Relaxed structures from a DFT study of the reaction Si3H8(g) → Si2H5* + SiH3* (dissociative adsorption; Si2H5 goes to the Ge atom and SiH3 to the Sn atom) at the two atoms of one dimer (bare Ge and bare Sn) on otherwise H-covered Ge(001)-2×1

They can include metastable forms and reference structures, such as a clean host or a free molecule. Learned potentials proposed many of the starting structures, and made any amorphous part.

A slab (Ge111H54Si3Sn), relaxed in r2SCAN+rVV10 with the first 64 atoms held:
169
Lattice="16.001 0 0 0 16.001 0 0 0 27.5" pbc="T T F"
H 2 0.829 6
H 6 0.829 6
H 10.001 0.829 6
H 14.001 0.829 6
H 2 3.171 6
H 6 3.171 6
H 10.001 3.171 6
H 14.001 3.171 6
H 2 4.829 6
H 6 4.829 6
H 10.001 4.829 6
H 14.001 4.829 6
H 2 7.171 6
H 6 7.171 6
H 10.001 7.171 6
H 14.001 7.171 6
H 2 8.83 6
H 6 8.83 6
H 10.001 8.83 6
H 14.001 8.83 6
H 2 11.172 6
H 6 11.172 6
H 10.001 11.172 6
H 14.001 11.172 6
H 2 12.83 6
H 6 12.83 6
H 10.001 12.83 6
H 14.001 12.83 6
H 2 15.172 6
H 6 15.172 6
H 10.001 15.172 6
H 14.001 15.172 6
Ge 2 2 7
Ge 6 2 7
Ge 10.001 2 7
Ge 14.001 2 7
Ge 2 6 7
Ge 6 6 7
Ge 10.001 6 7
Ge 14.001 6 7
Ge 2 10.001 7
Ge 6 10.001 7
Ge 10.001 10.001 7
Ge 14.001 10.001 7
Ge 2 14.001 7
Ge 6 14.001 7
Ge 10.001 14.001 7
Ge 14.001 14.001 7
Ge 0 2 8.414
Ge 4 2 8.414
Ge 8.001 2 8.414
Ge 12.001 2 8.414
Ge 0 6 8.414
Ge 4 6 8.414
Ge 8.001 6 8.414
Ge 12.001 6 8.414
Ge 0 10.001 8.414
Ge 4 10.001 8.414
Ge 8.001 10.001 8.414
Ge 12.001 10.001 8.414
Ge 0 14.001 8.414
Ge 4 14.001 8.414
Ge 8.001 14.001 8.414
Ge 12.001 14.001 8.414
Ge 4.032 0 9.822
Ge 7.967 0 9.82
Ge 12.033 0 9.818
Ge 15.97 0 9.816
Ge 4.029 4 9.821
Ge 7.975 4.003 9.828
Ge 12.028 4.003 9.827
Ge 15.967 3.999 9.819
Ge 4.03 8 9.822
Ge 7.976 8.001 9.826
Ge 12.039 8 9.824
Ge 15.965 8 9.823
Ge 4.029 12.001 9.821
Ge 7.975 11.998 9.827
Ge 12.028 11.998 9.827
Ge 15.967 12.002 9.818
Ge 1.998 0.001 11.143
Ge 9.999 0 11.139
Ge 1.997 4 11.145
Ge 1.999 8 11.147
Ge 1.997 12.003 11.144
Ge 10 4.013 11.171
Ge 10.008 8 11.155
Ge 10 11.987 11.171
Ge 6.001 0 11.322
Ge 14.004 0 11.309
Ge 5.999 3.994 11.315
Ge 14.002 4.002 11.316
Ge 6.002 8.001 11.318
Ge 14.004 8 11.329
Ge 5.999 12.007 11.315
Ge 14.003 11.999 11.316
Ge 1.995 1.999 12.506
Ge 10.002 1.995 12.509
Ge 1.996 5.999 12.51
Ge 1.994 10.003 12.507
Ge 1.995 14.003 12.507
Ge 10.003 14.006 12.507
Ge 10.045 6.024 12.551
Ge 10.045 9.976 12.552
Ge 6 2 12.785
Ge 13.997 1.996 12.768
Ge 5.988 5.996 12.774
Ge 13.984 5.992 12.783
Ge 5.988 10.005 12.774
Ge 13.984 10.009 12.782
Ge 6.001 14.001 12.785
Ge 13.998 14.006 12.767
Ge 0.109 1.997 14.061
Ge 3.876 1.996 14.065
Ge 8.122 1.996 14.071
Ge 11.887 1.988 14.062
Ge 0.106 6 14.059
Ge 3.876 5.991 14.073
Ge 8.097 5.974 14.078
Ge 11.915 6.071 14.139
Ge 11.917 9.931 14.138
Ge 0.106 10.003 14.056
Ge 3.873 10.011 14.069
Ge 8.097 10.027 14.079
Ge 0.109 14.005 14.061
Ge 3.877 14.005 14.065
Ge 8.124 14.004 14.069
Ge 11.888 14.013 14.059
Ge 8.97 8 15.143
Ge 0.745 0.001 15.326
Ge 3.24 0 15.329
Ge 11.257 -0.001 15.328
Ge 0.732 3.999 15.321
Ge 3.223 3.988 15.327
Ge 8.804 3.987 15.325
Ge 11.3 4.004 15.296
Ge 0.737 8.002 15.321
Ge 3.235 8.002 15.314
Ge 0.733 12.002 15.319
Ge 3.224 12.013 15.325
Ge 8.807 12.015 15.323
Ge 11.301 11.998 15.294
Ge 8.762 15.999 15.336
Sn 11.592 8.001 16.004
H 5.747 5.733 16.488
H 5.783 10.296 16.463
H 0.21 0.001 16.769
H 3.777 0.001 16.771
H 0.205 3.996 16.766
H 3.742 3.969 16.777
H 8.26 4 16.766
H 11.792 3.964 16.755
H 0.217 8.003 16.77
H 3.78 8.009 16.758
H 0.203 12.003 16.764
H 3.743 12.029 16.775
H 8.27 12.006 16.766
H 11.79 12.04 16.754
H 8.223 15.996 16.778
H 11.794 15.998 16.769
H 8.125 7.996 16.882
Si 5.936 6.029 17.929
Si 5.952 10.003 17.908
Si 7.172 8.011 18.091
H 4.625 9.828 18.548
H 6.662 4.913 18.583
H 4.619 6.214 18.585
H 6.678 11.114 18.568
H 8.102 8.015 19.251

A slab (Ge111H54Si3Sn), relaxed in r2SCAN+rVV10 with the first 64 atoms held:
169
Lattice="16.001 0 0 0 16.001 0 0 0 27.5" pbc="T T F"
H 2 0.829 6
H 6 0.829 6
H 10.001 0.829 6
H 14.001 0.829 6
H 2 3.171 6
H 6 3.171 6
H 10.001 3.171 6
H 14.001 3.171 6
H 2 4.829 6
H 6 4.829 6
H 10.001 4.829 6
H 14.001 4.829 6
H 2 7.171 6
H 6 7.171 6
H 10.001 7.171 6
H 14.001 7.171 6
H 2 8.83 6
H 6 8.83 6
H 10.001 8.83 6
H 14.001 8.83 6
H 2 11.172 6
H 6 11.172 6
H 10.001 11.172 6
H 14.001 11.172 6
H 2 12.83 6
H 6 12.83 6
H 10.001 12.83 6
H 14.001 12.83 6
H 2 15.172 6
H 6 15.172 6
H 10.001 15.172 6
H 14.001 15.172 6
Ge 2 2 7
Ge 6 2 7
Ge 10.001 2 7
Ge 14.001 2 7
Ge 2 6 7
Ge 6 6 7
Ge 10.001 6 7
Ge 14.001 6 7
Ge 2 10.001 7
Ge 6 10.001 7
Ge 10.001 10.001 7
Ge 14.001 10.001 7
Ge 2 14.001 7
Ge 6 14.001 7
Ge 10.001 14.001 7
Ge 14.001 14.001 7
Ge 0 2 8.414
Ge 4 2 8.414
Ge 8.001 2 8.414
Ge 12.001 2 8.414
Ge 0 6 8.414
Ge 4 6 8.414
Ge 8.001 6 8.414
Ge 12.001 6 8.414
Ge 0 10.001 8.414
Ge 4 10.001 8.414
Ge 8.001 10.001 8.414
Ge 12.001 10.001 8.414
Ge 0 14.001 8.414
Ge 4 14.001 8.414
Ge 8.001 14.001 8.414
Ge 12.001 14.001 8.414
Ge 4.031 0 9.822
Ge 7.967 0 9.82
Ge 12.035 0.001 9.818
Ge 15.97 0.001 9.818
Ge 4.027 3.999 9.818
Ge 7.975 4.002 9.826
Ge 12.035 4.001 9.823
Ge 15.968 4 9.821
Ge 4.028 8.002 9.821
Ge 7.976 8.001 9.825
Ge 12.04 8.002 9.824
Ge 15.963 8.001 9.824
Ge 4.026 12.002 9.82
Ge 7.974 11.998 9.828
Ge 12.026 11.996 9.83
Ge 15.965 12.001 9.821
Ge 1.999 0.003 11.147
Ge 10.001 0 11.138
Ge 1.998 4.002 11.148
Ge 1.997 8.002 11.147
Ge 1.996 12.002 11.148
Ge 10.007 4.002 11.158
Ge 10.008 8.001 11.153
Ge 9.997 11.982 11.175
Ge 6 0.001 11.319
Ge 14.005 0.003 11.313
Ge 5.996 3.992 11.309
Ge 14.003 4.005 11.322
Ge 6 8.005 11.313
Ge 14.002 7.999 11.333
Ge 5.996 12.008 11.312
Ge 13.999 11.996 11.321
Ge 1.998 2.002 12.511
Ge 10.004 1.994 12.508
Ge 1.998 6.002 12.511
Ge 10.058 6.012 12.527
Ge 1.995 10.002 12.511
Ge 1.996 14.004 12.509
Ge 10.005 14.005 12.504
Ge 10.037 9.971 12.562
Ge 6 2 12.782
Ge 14 2 12.776
Ge 5.982 5.997 12.757
Ge 13.983 5.994 12.794
Ge 5.98 10.008 12.771
Ge 13.978 10.005 12.792
Ge 5.998 14.003 12.781
Ge 13.998 14.007 12.769
Ge 8.106 5.958 14.021
Ge 0.115 2.003 14.069
Ge 3.881 2.001 14.07
Ge 8.121 1.999 14.067
Ge 11.885 1.992 14.066
Ge 0.112 6.002 14.065
Ge 3.88 6 14.071
Ge 11.905 6.07 14.144
Ge 0.106 10 14.061
Ge 3.874 10.007 14.076
Ge 8.081 10.033 14.085
Ge 0.109 14.007 14.064
Ge 3.878 14.007 14.069
Ge 8.122 14.011 14.059
Ge 11.888 14.014 14.061
Ge 11.906 9.927 14.151
Ge 8.933 7.982 15.12
Ge 0.748 0.002 15.329
Ge 3.244 0.003 15.332
Ge 8.758 0.002 15.332
Ge 11.254 0.001 15.329
Ge 0.751 4.005 15.329
Ge 3.246 4 15.331
Ge 8.787 3.996 15.319
Ge 11.285 4.005 15.302
Ge 0.748 8.003 15.328
Ge 3.246 8.002 15.33
Ge 0.732 12.002 15.32
Ge 3.222 12.011 15.324
Ge 8.803 12.027 15.317
Ge 11.297 12 15.298
Sn 11.549 7.996 16.016
H 7.72 7.726 16.622
H 6.003 10.427 16.623
H 0.214 0 16.772
H 3.781 0.001 16.774
H 11.787 -0.001 16.772
H 0.219 4.001 16.773
H 3.787 4.004 16.773
H 8.218 4.029 16.751
H 11.774 3.968 16.763
H 0.221 8.004 16.774
H 3.787 8 16.773
H 0.21 12.002 16.768
H 3.73 12.024 16.778
H 8.268 12.048 16.761
H 11.779 12.042 16.761
H 8.217 15.996 16.773
Si 7.823 7.52 18.142
Si 6.038 10.739 18.076
H 6.058 12.208 18.278
H 8.983 6.629 18.369
H 6.557 6.814 18.468
H 9.201 10.3 18.596
H 4.824 10.167 18.713
Si 7.912 9.684 19.004
H 7.839 9.627 20.487

A slab (Ge111H54Si3Sn), relaxed in r2SCAN+rVV10 with the first 64 atoms held:
169
Lattice="16.001 0 0 0 16.001 0 0 0 27.5" pbc="T T F"
H 2 0.829 6
H 6 0.829 6
H 10.001 0.829 6
H 14.001 0.829 6
H 2 3.171 6
H 6 3.171 6
H 10.001 3.171 6
H 14.001 3.171 6
H 2 4.829 6
H 6 4.829 6
H 10.001 4.829 6
H 14.001 4.829 6
H 2 7.171 6
H 6 7.171 6
H 10.001 7.171 6
H 14.001 7.171 6
H 2 8.83 6
H 6 8.83 6
H 10.001 8.83 6
H 14.001 8.83 6
H 2 11.172 6
H 6 11.172 6
H 10.001 11.172 6
H 14.001 11.172 6
H 2 12.83 6
H 6 12.83 6
H 10.001 12.83 6
H 14.001 12.83 6
H 2 15.172 6
H 6 15.172 6
H 10.001 15.172 6
H 14.001 15.172 6
Ge 2 2 7
Ge 6 2 7
Ge 10.001 2 7
Ge 14.001 2 7
Ge 2 6 7
Ge 6 6 7
Ge 10.001 6 7
Ge 14.001 6 7
Ge 2 10.001 7
Ge 6 10.001 7
Ge 10.001 10.001 7
Ge 14.001 10.001 7
Ge 2 14.001 7
Ge 6 14.001 7
Ge 10.001 14.001 7
Ge 14.001 14.001 7
Ge 0 2 8.414
Ge 4 2 8.414
Ge 8.001 2 8.414
Ge 12.001 2 8.414
Ge 0 6 8.414
Ge 4 6 8.414
Ge 8.001 6 8.414
Ge 12.001 6 8.414
Ge 0 10.001 8.414
Ge 4 10.001 8.414
Ge 8.001 10.001 8.414
Ge 12.001 10.001 8.414
Ge 0 14.001 8.414
Ge 4 14.001 8.414
Ge 8.001 14.001 8.414
Ge 12.001 14.001 8.414
Ge 4.031 0 9.821
Ge 7.966 0 9.819
Ge 12.033 0 9.821
Ge 15.97 0 9.821
Ge 4.031 4 9.821
Ge 7.97 4.001 9.824
Ge 12.028 4.001 9.825
Ge 15.973 3.999 9.819
Ge 4.032 8 9.823
Ge 7.973 8 9.827
Ge 12.033 8 9.825
Ge 15.968 8 9.825
Ge 4.031 12.001 9.821
Ge 7.969 12.001 9.822
Ge 12.028 12 9.823
Ge 15.973 12.003 9.818
Ge 2 -0.001 11.148
Ge 9.997 0 11.141
Ge 2.001 4 11.15
Ge 2.001 12.001 11.148
Ge 9.998 4.009 11.159
Ge 2 7.999 11.151
Ge 10.005 8 11.159
Ge 9.996 11.996 11.155
Ge 5.999 -0.001 11.317
Ge 14.003 0.001 11.318
Ge 5.999 4 11.318
Ge 14.005 3.994 11.312
Ge 6.001 8.001 11.323
Ge 13.999 7.998 11.326
Ge 5.998 12.002 11.317
Ge 14.005 12.009 11.309
Ge 2.001 1.999 12.511
Ge 9.997 1.997 12.506
Ge 1.999 5.999 12.516
Ge 10.007 6.008 12.535
Ge 2.002 10.001 12.511
Ge 10.003 9.996 12.528
Ge 1.999 14 12.512
Ge 9.998 14.004 12.506
Ge 5.999 1.998 12.777
Ge 14.002 1.998 12.78
Ge 5.998 5.998 12.781
Ge 14.01 5.984 12.777
Ge 5.998 10.005 12.782
Ge 14.01 10.016 12.767
Ge 5.999 14.001 12.78
Ge 14.001 14.004 12.779
Ge 0.12 1.999 14.071
Ge 3.885 1.997 14.068
Ge 8.115 1.997 14.065
Ge 11.88 1.979 14.062
Ge 11.908 5.944 14.074
Ge 0.117 5.992 14.078
Ge 3.883 6 14.074
Ge 8.11 6.005 14.08
Ge 0.117 10.006 14.065
Ge 3.881 10.001 14.075
Ge 8.111 9.998 14.079
Ge 11.906 10.063 14.059
Ge 0.117 14.001 14.071
Ge 3.882 14 14.071
Ge 8.117 14.002 14.067
Ge 11.88 14.022 14.063
Ge 0.753 -0.001 15.332
Ge 3.249 -0.001 15.331
Ge 8.749 0 15.331
Ge 11.243 0 15.332
Ge 0.763 3.993 15.337
Ge 3.256 3.997 15.331
Ge 8.748 3.994 15.329
Ge 11.243 3.961 15.322
Ge 0.741 8.004 15.324
Ge 3.236 8.001 15.332
Ge 0.751 12.001 15.333
Ge 3.247 12.002 15.334
Ge 8.755 12.006 15.332
Ge 11.251 12.038 15.323
Ge 8.606 8.002 15.414
Sn 11.281 8.01 15.556
H 14.236 5.775 16.719
H 0.218 0 16.775
H 3.785 0.001 16.774
H 8.211 0 16.773
H 11.785 0.002 16.771
H 0.242 3.979 16.784
H 3.792 3.996 16.773
H 8.219 3.981 16.774
H 11.771 3.965 16.767
H 0.209 8.016 16.769
H 3.747 8.003 16.783
H 0.212 11.996 16.774
H 3.782 12.003 16.777
H 8.226 12.016 16.777
H 11.79 12.025 16.765
H 6.167 8.003 17.511
Si 7.65 8.008 17.585
Si 12.422 8.083 17.872
H 13.216 9.341 17.927
Si 13.82 6.216 18.077
H 8.102 6.805 18.33
H 8.095 9.222 18.317
H 13.085 5.103 18.729
H 15.037 6.52 18.873
H 11.416 8.124 18.968

A slab (Ge111H54Si3Sn), relaxed in r2SCAN+rVV10 with the first 64 atoms held:
169
Lattice="16.001 0 0 0 16.001 0 0 0 27.5" pbc="T T F"
H 2 0.829 6
H 6 0.829 6
H 10.001 0.829 6
H 14.001 0.829 6
H 2 3.171 6
H 6 3.171 6
H 10.001 3.171 6
H 14.001 3.171 6
H 2 4.829 6
H 6 4.829 6
H 10.001 4.829 6
H 14.001 4.829 6
H 2 7.171 6
H 6 7.171 6
H 10.001 7.171 6
H 14.001 7.171 6
H 2 8.83 6
H 6 8.83 6
H 10.001 8.83 6
H 14.001 8.83 6
H 2 11.172 6
H 6 11.172 6
H 10.001 11.172 6
H 14.001 11.172 6
H 2 12.83 6
H 6 12.83 6
H 10.001 12.83 6
H 14.001 12.83 6
H 2 15.172 6
H 6 15.172 6
H 10.001 15.172 6
H 14.001 15.172 6
Ge 2 2 7
Ge 6 2 7
Ge 10.001 2 7
Ge 14.001 2 7
Ge 2 6 7
Ge 6 6 7
Ge 10.001 6 7
Ge 14.001 6 7
Ge 2 10.001 7
Ge 6 10.001 7
Ge 10.001 10.001 7
Ge 14.001 10.001 7
Ge 2 14.001 7
Ge 6 14.001 7
Ge 10.001 14.001 7
Ge 14.001 14.001 7
Ge 0 2 8.414
Ge 4 2 8.414
Ge 8.001 2 8.414
Ge 12.001 2 8.414
Ge 0 6 8.414
Ge 4 6 8.414
Ge 8.001 6 8.414
Ge 12.001 6 8.414
Ge 0 10.001 8.414
Ge 4 10.001 8.414
Ge 8.001 10.001 8.414
Ge 12.001 10.001 8.414
Ge 0 14.001 8.414
Ge 4 14.001 8.414
Ge 8.001 14.001 8.414
Ge 12.001 14.001 8.414
Ge 4.031 0 9.821
Ge 7.966 0.001 9.819
Ge 12.033 0 9.821
Ge 15.97 0 9.821
Ge 4.031 4 9.821
Ge 7.968 4.001 9.823
Ge 12.027 4.001 9.823
Ge 15.973 3.998 9.818
Ge 4.032 8.001 9.823
Ge 7.973 8.001 9.827
Ge 12.033 8.001 9.824
Ge 15.968 8.001 9.825
Ge 4.031 12.001 9.821
Ge 7.97 12 9.824
Ge 12.028 12 9.824
Ge 15.973 12.003 9.82
Ge 2 0.001 11.148
Ge 9.997 0 11.141
Ge 2.001 4 11.148
Ge 2.001 12.001 11.149
Ge 9.996 4.006 11.156
Ge 2 8.002 11.15
Ge 10.006 8 11.159
Ge 9.998 11.993 11.158
Ge 5.999 0.002 11.317
Ge 14.003 -0.001 11.318
Ge 5.998 4 11.318
Ge 14.004 3.992 11.308
Ge 6.001 8 11.322
Ge 13.999 8.004 11.327
Ge 5.999 12.001 11.318
Ge 14.005 12.007 11.312
Ge 1.999 2.001 12.512
Ge 9.998 1.997 12.507
Ge 2.003 6 12.511
Ge 10.002 6.006 12.53
Ge 2.001 10.002 12.516
Ge 10.008 9.993 12.533
Ge 2.001 14.002 12.511
Ge 9.997 14.004 12.505
Ge 5.998 2 12.78
Ge 14.001 1.997 12.779
Ge 5.997 5.997 12.783
Ge 14.008 5.985 12.766
Ge 5.998 10.002 12.781
Ge 14.009 10.017 12.779
Ge 6 14.004 12.776
Ge 14.002 14.002 12.78
Ge 0.117 2 14.071
Ge 3.882 2.001 14.071
Ge 8.117 1.999 14.067
Ge 11.88 1.979 14.064
Ge 11.906 5.94 14.061
Ge 0.116 5.994 14.063
Ge 3.881 6.001 14.076
Ge 8.11 6.003 14.081
Ge 0.118 10.01 14.076
Ge 3.883 9.999 14.075
Ge 8.111 9.995 14.077
Ge 11.906 10.055 14.076
Ge 0.12 14.003 14.071
Ge 3.885 14.004 14.068
Ge 8.115 14.004 14.065
Ge 11.88 14.021 14.061
Ge 0.754 0.001 15.332
Ge 3.249 0.001 15.331
Ge 8.748 0 15.331
Ge 11.243 -0.001 15.331
Ge 0.75 4.001 15.333
Ge 3.246 3.999 15.334
Ge 8.754 3.995 15.332
Ge 11.25 3.963 15.324
Ge 0.737 7.998 15.321
Ge 3.232 8 15.334
Ge 0.765 12.009 15.336
Ge 3.258 12.004 15.33
Ge 8.746 12.006 15.327
Ge 11.24 12.04 15.321
Ge 8.606 8.001 15.416
Sn 11.281 7.992 15.562
H 14.245 10.233 16.652
H 0.219 -0.001 16.775
H 3.786 0.001 16.773
H 8.21 -0.001 16.772
H 0.212 4.004 16.774
H 3.781 3.999 16.777
H 8.223 3.979 16.776
H 11.789 3.978 16.765
H 0.204 7.982 16.766
H 3.73 8.002 16.788
H 0.245 12.021 16.784
H 3.797 12.005 16.772
H 8.218 12.015 16.772
H 11.767 12.041 16.766
H 11.784 15.998 16.771
H 6.132 8.079 17.458
Si 7.612 8.023 17.569
H 13.258 6.681 17.907
Si 12.459 7.936 17.862
Si 13.856 9.808 18.024
H 7.997 6.798 18.315
H 8.083 9.214 18.323
H 13.129 10.927 18.676
H 15.09 9.517 18.798
H 11.476 7.896 18.979

A slab (Ge111H54Si3Sn), relaxed in r2SCAN+rVV10 with the first 64 atoms held:
169
Lattice="16.001 0 0 0 16.001 0 0 0 27.5" pbc="T T F"
H 2 0.829 6
H 6 0.829 6
H 10.001 0.829 6
H 14.001 0.829 6
H 2 3.171 6
H 6 3.171 6
H 10.001 3.171 6
H 14.001 3.171 6
H 2 4.829 6
H 6 4.829 6
H 10.001 4.829 6
H 14.001 4.829 6
H 2 7.171 6
H 6 7.171 6
H 10.001 7.171 6
H 14.001 7.171 6
H 2 8.83 6
H 6 8.83 6
H 10.001 8.83 6
H 14.001 8.83 6
H 2 11.172 6
H 6 11.172 6
H 10.001 11.172 6
H 14.001 11.172 6
H 2 12.83 6
H 6 12.83 6
H 10.001 12.83 6
H 14.001 12.83 6
H 2 15.172 6
H 6 15.172 6
H 10.001 15.172 6
H 14.001 15.172 6
Ge 2 2 7
Ge 6 2 7
Ge 10.001 2 7
Ge 14.001 2 7
Ge 2 6 7
Ge 6 6 7
Ge 10.001 6 7
Ge 14.001 6 7
Ge 2 10.001 7
Ge 6 10.001 7
Ge 10.001 10.001 7
Ge 14.001 10.001 7
Ge 2 14.001 7
Ge 6 14.001 7
Ge 10.001 14.001 7
Ge 14.001 14.001 7
Ge 0 2 8.414
Ge 4 2 8.414
Ge 8.001 2 8.414
Ge 12.001 2 8.414
Ge 0 6 8.414
Ge 4 6 8.414
Ge 8.001 6 8.414
Ge 12.001 6 8.414
Ge 0 10.001 8.414
Ge 4 10.001 8.414
Ge 8.001 10.001 8.414
Ge 12.001 10.001 8.414
Ge 0 14.001 8.414
Ge 4 14.001 8.414
Ge 8.001 14.001 8.414
Ge 12.001 14.001 8.414
Ge 4.03 0 9.822
Ge 7.965 0 9.819
Ge 12.031 0 9.822
Ge 15.97 0 9.821
Ge 4.031 3.999 9.821
Ge 7.971 4.002 9.825
Ge 12.027 4.001 9.825
Ge 15.972 3.998 9.819
Ge 4.034 8 9.823
Ge 7.974 8 9.829
Ge 12.032 8 9.825
Ge 15.968 8 9.826
Ge 4.03 12.001 9.822
Ge 7.968 12.001 9.823
Ge 12.029 12 9.823
Ge 15.973 12.002 9.819
Ge 1.999 -0.002 11.149
Ge 9.995 0 11.142
Ge 2 3.998 11.149
Ge 9.999 4.011 11.162
Ge 2.001 8 11.151
Ge 10.007 8 11.162
Ge 2.001 11.999 11.151
Ge 9.997 11.997 11.154
Ge 5.998 -0.001 11.319
Ge 14.002 -0.001 11.317
Ge 5.998 3.998 11.317
Ge 14.003 3.993 11.312
Ge 6.001 8.001 11.324
Ge 13.998 7.999 11.326
Ge 5.997 12.002 11.318
Ge 14.005 12.008 11.31
Ge 1.999 1.998 12.513
Ge 9.995 1.997 12.506
Ge 2.002 5.998 12.512
Ge 10.008 6.009 12.544
Ge 2.003 10 12.516
Ge 10.005 9.999 12.527
Ge 1.999 13.999 12.513
Ge 9.995 14.004 12.508
Ge 5.998 1.998 12.781
Ge 14.001 1.996 12.78
Ge 5.998 5.995 12.781
Ge 14.009 5.985 12.776
Ge 5.998 10.005 12.783
Ge 14.011 10.015 12.772
Ge 5.998 14.001 12.782
Ge 14 14.003 12.78
Ge 0.118 1.997 14.073
Ge 3.882 1.997 14.072
Ge 8.116 1.999 14.069
Ge 11.879 1.976 14.06
Ge 11.911 5.937 14.085
Ge 0.119 5.993 14.069
Ge 3.882 5.998 14.073
Ge 8.107 6.003 14.084
Ge 0.118 10.003 14.072
Ge 3.882 9.999 14.08
Ge 8.113 9.997 14.075
Ge 11.906 10.064 14.062
Ge 0.116 14 14.073
Ge 3.881 13.999 14.074
Ge 8.116 14.001 14.071
Ge 11.879 14.021 14.064
Ge 8.748 0 15.334
Ge 11.243 -0.001 15.332
Ge 0.756 3.996 15.333
Ge 3.251 3.997 15.333
Ge 8.748 3.995 15.337
Ge 11.245 3.953 15.329
Ge 0.74 7.998 15.328
Ge 3.236 7.996 15.334
Ge 0.75 12.001 15.336
Ge 3.247 12.001 15.338
Ge 8.753 12.002 15.334
Ge 11.25 12.039 15.327
Ge 0.751 15.999 15.334
Ge 3.247 15.999 15.334
Ge 8.608 8.002 15.41
Sn 11.284 8.008 15.558
H 3.782 0 16.776
H 8.212 0.001 16.776
H 11.786 0.002 16.771
H 0.225 3.993 16.776
H 3.788 3.998 16.775
H 8.218 3.979 16.781
H 11.787 3.95 16.768
H 0.201 7.994 16.769
H 3.75 7.991 16.782
H 0.211 11.999 16.777
H 3.783 12.004 16.78
H 8.221 12.007 16.778
H 11.793 12.028 16.767
H 0.215 15.999 16.776
H 6.163 8.458 17.445
Si 7.592 8.066 17.554
Si 12.108 8.204 17.992
H 13.556 8.549 18.001
H 7.677 6.731 18.202
H 8.297 9.058 18.405
H 11.365 9.337 18.608
H 12.745 5.223 18.808
H 10.38 5.702 18.881
Si 11.731 6.236 19.194
H 11.824 6.475 20.658
